Calculated properties

formula & system & method & remark & result \\
\hline
RhHF$_{5}$ adsorbed on the Al/Rh termination of RhAl(110) & - & rev-vdW-DF2 & the surface itself rearranges; some starts fell apart, so it may be short-lived & shortest adsorbate-surface Rh-Rh bond length 2.80 Å; smallest bond length between Rh of the adsorbate and Al of the surface 2.86 Å; smallest bond length between F of the adsorbate and Al of the surface 1.79 Å; smallest bond length between F of the adsorbate and Rh of the surface 2.31 Å; smallest bond length between H of the adsorbate and Rh of the surface 1.69 Å; longest rhodium-fluorine bond length in the adsorbate 2.22 Å \\
Rh(cyclo[C(CH2)CHCHCHCH])(chd) adsorbed on Rh(211) & chd: 1,3-cyclohexadiene & rev-vdW-DF2 & a bond is so stretched that an adsorbate may be little more than its pieces & shortest adsorbate-surface Rh-Rh bond length 2.57 Å; smallest bond length between C of the adsorbate and Rh of the surface 2.12 Å; max. C-C bond length (adsorbate) 1.53 Å; Rh-C bond length of the adsorbed species 2.12 Å \\